formula & space group & system & method & remark & result \\
\hline
Hf2NiC & Cmcm & (001) facet, 5.1 Å slab & vdW-DF3-opt2 & - & calculated band gap 0.00 eV \\
CaNi4Sn6 & I-42m & - & PBEsol & - & bulk modulus 93 GPa \\
1T-SiTe2 & - & Cd_Si defect, site fraction 1/9 & r2SCAN+rVV10+SOC & doubtful & density of states within about 0.4 eV of the Fermi level 0.385 states/eV per atom \\
Zr5AgIn4 & P4/mmm & Ge substituting for In (site 1 of 2), 1 in 16 & SevenNet-0 (machine-learned potential) & - & substitution energy -0.55 eV \\
Sc2Rh5ZnB2 & P4/mbm & neutral B-on-Zn antisite, 40-atom cell, from the pure elements & r2SCAN & - & defect formation energy 1.35 eV \\
Mn2ZnO6 & P-31m & (10-10) surface, 12.4 Å film & r2SCAN & - & density of states within about 0.2 eV of the Fermi level 0.250 states/eV per atom; spin polarisation near the Fermi level 100 %; largest spin moment on one atom 2.434 μB \\
Ba2Ag2Cu2Se3S & Cm & - & r2SCAN+SOC & - & volume 23.9 Å³/atom \\
Pb2SnS2Se & P-3m1 & (10-10) facet, 10.9 Å slab & HSE06 & - & surface energy 0.25 J/m2 \\